First-principles data

Ti substituting for Ni at the Σ9 (221)[1-10] symmetric tilt grain boundary in CsCl-type NiAl (one solute atom per 0.74 nm²) was studied in DFT (PBEsol) (remark: not checked against measurements), where its E_seg,min (from a substitutional site in bulk NiAl, negative if bound) equals -1.17 eV.